Calculations on ABC-type thermal ALD of Mo on Mo(110) (A = Mo(CO)6, B = O3, C = H2) (doses: 10 Pa for 2 s then 100 Pa for 10 s then 100 Pa for 10 s, with 5 s purges) with a mean-field microkinetic model on optB88-vdW//rev-vdW-DF2 (worse than guessing on published processes) (remark: this model missed its lab check; the model has no sink for the precursor's carbon, so any that stays limits growth; saturation is unsure, as dense layers rebuild the surface; unlimited, CVD-like growth from an endless supply of gas, with solid MoO2 favoured) yield a net per-cycle Mo growth at 200 °C of 580 atoms/nm². With CCSD(T)//ωB97X-D3(BJ), we obtain for the gas-phase dissociative ionization e⁻ + SnClBr → SnBr⁺ + Cl + 2 e⁻ (remark: not checked against measurements) a 0 K thermochemical threshold energy of 10.95 eV. Calculations on an In atom (bonded to 5 O at 2.05 to 2.19 Å) in amorphous InGaZnO4 of low density (4.75 g/cm³) (defect-free, quenched sample 1) with r2SCAN with semicore states (remark: such values missed their lab check, which had only other elements; a learned potential made the glass) yield a ¹¹⁵In NQCC (C_Q) of 363 MHz. Calculations on a substrate-free ZrO2 film 5 cation layers thick, cut parallel to the (-111) plane of the monoclinic P21/c crystal (ε_∥ = -3% (biaxial), no surface passivation) with r2SCAN on r2SCAN+rVV10 geometries (remark: not checked against measurements) yield a specific surface energy (mean of both faces, relative to the equally strained crystal) of 1.0 J m⁻², an energy above the unstrained bulk P21/c phase of 370.0 meV per cation, an energy of the equally strained parent crystal relative to the unstrained bulk monoclinic (P21/c) phase of 102.5 meV per cation and an absolute vacuum-level difference between the two surfaces of 0.00 eV. Calculations on the aqueous cleavage of the Sn-O bond of Sn(OH)3-OZn(OH)(H2O)2 (a cluster model of an oxide of In, Ga, Zn or Sn, such as IGZO or ITO) by acid hydrolysis with H3O⁺ (reactants plus 3 explicit H2O, etchant conc. 1 M, hydrolysis route) with PBE0-D3(BJ)/SMD//B3LYP-D4 (remark: this method missed its lab check; the change with temperature is unreliable; the metal has fewer neighbors than in many solids, so may react far more easily than its film; the metal may hold too few waters; ωB97M-V's barriers on metals are below measured ones; forms with a further bridge, which can be much lower, were left out) yield a log10 of the per-bond transition state theory rate in s⁻¹ at 80 °C in 1 M etchant of 3.0 and a log10 of the per-bond transition state theory rate in s⁻¹ at 160 °C in 1 M etchant of 4.8. Calculations on the gas-phase ion-pair formation e⁻ + Ti(iPr)Cl3 → TiCl3⁻ + iPr⁺ + e⁻ with PBE0-D3(BJ)//ωB97X-D3(BJ) (remark: not checked against measurements) yield a 0 K thermochemical threshold energy of 7.26 eV. Calculations on HfO2, tetragonal, S.G. P42/nmc (lattice-matched to the polar phase's (111) plane under +1% biaxial strain, in its own preferred orientation by energy) with r2SCAN (remark: not checked against measurements) yield a calculated bandgap energy of 5.3 eV. With PBE0-D3(BJ)//ωB97X-D3(BJ), we obtain for the gas-phase dissociative ionization e⁻ + SiEt2Cl → SiEt2 + Cl⁺ + 2 e⁻ (remark: not checked against measurements) a 0 K thermochemical threshold energy of 16.96 eV. With transition-state theory on rev-vdW-DF2//r2SCAN+rVV10, we obtain for MoO2Br2 adsorbed on a full inhibitor layer of acetic acid (bound by AcOH + OH* → C2H3O2* + H2O; 3.4 per nm²) on amorphous SiO2 with 4.1 OH/nm² (slab cell with a surface area of 1.45 nm²) (remark: not checked against measurements; one patch of a glass that a learned potential made; the slab has a lower form; with estimated vibrations) a molecular desorption activation energy from the local Arrhenius slope at 400 °C of 0.65 eV, a log10 of the rate constant for non-dissociative desorption in s⁻¹ at 250 °C of 11.6 and a log10 of the rate constant for non-dissociative desorption in s⁻¹ at 400 °C of 13.1. Calculations on the reaction Si(nBu)(OH)3 → C4H11O3Si* + H* (by O-H scission, opening one of the surface's Si-N bonds; Si(nBu)(OH)3 = butyltrihydroxysilane) on amorphous Si3N4 with 4.3 NH2 and 4.3 NH per nm² (1.16 nm² cell, gas at 10 Pa) with transition-state theory on HSE06-D3(BJ)//r2SCAN+rVV10 (remark: r2SCAN+rVV10 missed its lab check on sticking probabilities; crowded by its periodic images; its edge-sharing tetrahedra may be unusually reactive; one patch of a glass that a learned potential made; the product can fall back, so it assumes a further step that takes 1 s; the slab has a lower form) yield a log10 of the net turnover frequency in s⁻¹ at 150 °C, neglecting competing reactions of 0.0, a log10 of the net turnover frequency in s⁻¹ at 250 °C, neglecting competing reactions of 0.4, a log10 of the net turnover frequency in s⁻¹ at 350 °C, neglecting competing reactions of -1.1 and a log10 of the net turnover frequency in s⁻¹ at 450 °C, neglecting competing reactions of -3.3. With r2SCAN, we obtain for interstitially incorporated Cu in amorphous HfO2 (charge state q = 0, arithmetic mean over cells) (remark: not checked against measurements; a learned potential made the glass; charge or spin leaves the guest in some cells; a lower path may be missing; a saddle is unconfirmed; an electronic state is unsure) a migration barrier over 10 Å from the lowest-energy site of 1.93 eV. With r2SCAN+rVV10//rev-vdW-DF2, we obtain for AlH(CH3)Cl* dissociation into AlHCl* and CH3* on the Al/Ir-terminated IrAl(110) surface (remark: the same calculation in rev-vdW-DF2 missed its lab check; a bond is so stretched that an adsorbate may be little more than its pieces) an activation energy from the adsorbed reactant of 0.73 eV.